DFT results

Within RPBE at r2SCAN's lattice, a potassium interstitial next to boron on the silicon site (K(i)–B(Si)) in quartz (SiO2) [P3221] (charge 0, C1 symmetry) (remark: the structure may be metastable in r2SCAN) is found to have a mean distance from B to 2 O neighbours (for the defect's B) of 1.442 Å.